DFT results

At the DFT-r2SCAN level, Y2TaPt4Ga3 [P-4m2, no. 115] shows a volume of 18.6 Å³/atom.
At the DFT-r2SCAN level, CsPaWO6 [Imma, no. 74] shows a volume of 17.8 Å³/atom.
At the DFT-r2SCAN level, Ra2YPuO6 [Fm-3m, no. 225] shows a volume of 16.9 Å³/atom.
At the DFT-r2SCAN level, YCo2GeSi [I4mm, no. 107] shows a volume of 15.0 Å³/atom.
According to DFT-r2SCAN, Sr2Cu3AuSb4 [P-4m2] has a volume of 23.2 Å³/atom.
According to DFT-r2SCAN, Ti3Mn2Au [P4/mmm] has a volume of 15.4 Å³/atom.
At the DFT-r2SCAN level, Na3Cd2Cl7 [Cmc21, no. 36] shows a volume of 24.0 Å³/atom.
At the DFT-r2SCAN level, ScHf2Fe9 [R-3m, no. 166] shows a volume of 14.1 Å³/atom.